formula	symmetry	case	method	remark	calculated band gap [eV]	expt.
InNb2Sn3	#43	-	HSE06	-	0.00	-
Co4Fe2MnPt2	#156	+1% biaxial strain in the (0001) plane	r2SCAN	-	0.00	-
As2K2Sn	#72	+0.8% uniaxial strain along [010]	HSE06	-	1.63	-
Xe	#194	-	r²SCAN+D3(BJ)	-	6.93	Xe (solid, Fm-3m): band gap = 9.27 eV
In4SSe	#38	+1.5% biaxial strain in the (001) plane	WC	-	0.00	-
GaNbO4	#65	-	LDA	-	1.62	-
CNb2Si2Y2	#12	-	OFR2	-	0.00	-
CuOSSn	#129	-	TM	-	0.00	-
LiRhSe2	#164	-	PBE0	-	1.99	-
SrRhO3	Imma	-	HSE06	-	0.00	-
GeS2	#227	-	HSE06	-	1.14	GeS2 (amorphous): optical gap = 3.2 eV (298 K, approximate)
CO6Si2	#5	+1.5% biaxial strain in the (001) plane	GW (G₀W₀@PBEsol)	-	9.10	-
C4MoV3	#123	-	PBEsol	-	0.00	-
CrTi5MoN7	R3m	on the lattice of CrTi5HfN7	HSE06	-	0.00	-
Bi4CsTe6	#12	-	HSE06	-	0.81	band gap = 0.1 eV (approximate value)
PSeYZn	#166	-	r²SCAN+D3(BJ)	-	1.09	-
MgAl2O4 spinel	Fd-3m	-	PBEsol	-	5.22	-
AlAsIn3N3	#6	-1.2% biaxial strain in the (100) plane	LDA	-	0.00	-
In3O6Sc	#148	+5.4% shear strain between [11-20] and [0001]	PBEsol	-	1.85	-
B3N4Sb	#8	-	r²SCAN+rVV10	-	0.36	-
Mo2TaTe8W	#44	-	rVV10	-	0.00	-
LiLu2O6Os	#14	on the lattice of LiLa2OsO6	HSE06	-	2.31	-
BaTa2S6	C2/m	+1% biaxial strain in the (100) plane	HSE06	-	1.98	-
Br2Cr2OS	#59	-	r²SCAN+rVV10	doubtful	0.95	-
Cu3AgCd2Si2Se4Te4	C2	on the lattice of Cu3AgCd2Si2S4Te4	r²SCAN+D4	-	0.71	-
α-CTa2	-	-	rSCAN	-	0.00	band gap = 0 eV (a metal, no gap)
B2 PdTi	#221	at 5 GPa	HSE06	-	0.00	-
Ga2In2Se3Te3	#10	-	r2SCAN	-	0.00	-
F2GaH4Y	#139	-	HSE06	-	3.27	-
BPZr2	#63	-	PBEsol	-	0.00	-
Ni2CrSe4	P-42m	-	SG4	-	0.00	-
BaCaCdSb2	Cmc21	+3% uniaxial strain along [100], other dimensions held	M11	-	5.08	-